Simulation summary

A neutral O vacancy (site 1 of 6) in Hf3ZrO8 in Amm2 (24-atom cell) was studied in PBE0@PBE, where its calculated maximum bandgap in the neighbourhood of the Fermi energy equals 3.662 eV and its calculated energy gap between occupied and unoccupied states equals 2.914 eV.
An isolated sheet of monoclinic GeSb2Se2Te2 in #8 (2 layers) was studied in rVV10, where its cleaving energy equals 0.52 J m-2.
tetragonal SnBi in #119 was studied in DFT (LDA), where its volume per atom equals 29.3 A^3/atom.
Within DFT (LDA), antimony at the cadmium position (site 1 of 2) in trigonal MgCd2ZnO4 in #156 (1 in 8) is found to have a calculated maximum bandgap in the neighbourhood of the Fermi energy of 0.606 eV and a calculated energy gap between occupied and unoccupied states of 0.000 eV.
Ge substituting for In in CuPt-ordered InAlP2 in R3m (1 in 7) was studied in AM05 (remark: doubtful), where its total spin magnetic moment of the cell equals 0.405 μB and its maximum local spin moment equals 0.055 μB.
Chlorine at the sulfur position in cubic Li2S (7.69% Cl) was studied in DFT-r2SCAN, where its a-axis length equals 5.702 Å, its avg. dopant–NN distance (8 neighbors) equals 2.628 Å and its relative change in volume per atom equals 0.590 %.
Within PBE+D3(BJ), Zn2PI in R3m is found to have an a-axis length of 4.044 Å, a c of 21.30 Å, a mass per unit volume of 4.768 g/cm^3, an average nearest-neighbor distance of 2.403 Å and an average layer spacing d_avg of 7.099 Å.
tetragonal Cs2RbGa9 in #119 was studied in DFT-PBE, where its mass per unit volume equals 5.005 g/cm^3, its average nearest-neighbor distance equals 2.871 Å, its a-axis length equals 6.506 Å, its c equals 15.35 Å, its Rb–neighbour distance averaged over the 16 closest atoms equals 3.807 Å and its Cs–neighbour distance averaged over the 16 closest atoms equals 3.840 Å.
Within DFT-PBE, nitrogen at the oxygen position (site 1 of 3) in monoclinic Ga2O3 (1 in 18) is found to have a total spin magnetic moment of the cell of 1 μB and a maximum local spin moment of 0.590 μB.
Within DFT-PBEsol, a (101) slab of NiFe (about 10 Å thick ({111} on the underlying cubic axes)) is found to have a density of states within about 0.2 eV of the Fermi energy of 0.907 states/eV per atom, a spin polarization around the Fermi energy of -62.90 % and a maximum local spin moment of 2.840 μB.
trigonal KNa2Nb3S9 in #156 was studied in PBE0@PBE, where its calculated energy band gap equals 2.04 eV.
an α′-CoFe(110) slab (4.0 Å film) was studied in DFT (LDA), where its vacuum work function equals 4.91 eV.
Within DFT (LDA), sulfur at the bromine position in a sheet of AuBr (1 in 18) (remark: doubtful: the moment doesn't fit the electron count, so bands are partly filled on this k-mesh) is found to have a total spin magnetic moment of the cell of 0.557 μB and a maximum local spin moment of 0.170 μB.
Zr substituting for Ti in HfTi2N3 in P-3m1 (1 in 8) was studied in optB88-vdW, where its density of states within about 0.4 eV of the Fermi energy equals 0.360 states/eV per atom.
The (10-10) surface of MoN in P63/mmc (4.9 Å film) was studied in DFT-r2SCAN, where its vacuum work function equals 4.49 eV. When MoN (phase not stated) is measured, the work function is 5.33 eV (capacitor top electrode material).
Within DFT-r2SCAN, monoclinic PbCdHgSeTe2 in #8 is found to have a direction-averaged hole mass m_h (harmonic mean) of 0.614 m_0.